DFT results

Within optB88-vdW//r2SCAN+rVV10, the reaction [C3H4F3S]* + MoO2Cl2 → Cl* + [C3H4F3S]MoO2Cl at a full inhibitor layer of CF3C2H4SH (bound by CF3C2H4SH + NH2* → C3H4SF3* + NH3; 3.4 per nm²), less one molecule per cell, on a-Si3N4 with 4.3 NH2/nm² and 4.3 NH/nm² (1.16 nm² surface unit cell) (remark: not checked against measurements; a higher saddle may lie on the way; a lower path may exist; an unconfirmed saddle; its edge-sharing tetrahedra may be unusually reactive; one patch of a glass that a learned potential made; the reference layer relaxed to a lower form; the slab has a lower form) is found to have a transition-state energy referenced to the reactants at infinite separation of 0.74 eV and an activation energy from the adsorbed state of 1.63 eV. Within BEEF-vdW on rev-vdW-DF2 geometries, an ordered monolayer of the carboxylic acid C12H24O2 (R-COOH → RCOO* + ½ H2, R = undecyl) on clean Mo(110) single-crystal surface (4.77 molecules per square nanometre, with 1 in the computational cell) (remark: this kind of calculation missed its lab check; such changes were mostly too negative; a carboxylate has bent over, and binds through its carbon too) is found to have a ΔWF upon coating of -0.63 eV. Within PBE0-D3(BJ), the gas-phase reaction [Zn(NCO)2]2 → 2 Zn(NCO)2 (remark: not checked against measurements) is found to have a reaction enthalpy for dissociation at 298 K of 112.2 kJ/mol and a ΔS(298 K, 1 bar) for the reaction of 175 J/(mol K). The carbon–aluminum complex (C(Si)–Al(Si)) in silicon-I (energetically preferred configuration in each charge state) was studied in r²SCAN, where its P_min (q = -1, EF at VBM), lowest principal value of the elastic dipole tensor Pij (P > 0 for expansion) equals -12.7 eV, its intermediate principal value of the force dipole tensor (elastic dipole, positive for dilation of the crystal) in the -1 charge state, EF at the valence band top equals -12.7 eV and its largest elastic dipole eigenvalue at charge -1, Fermi energy at the valence-band maximum (positive if the lattice expands) equals -11.5 eV.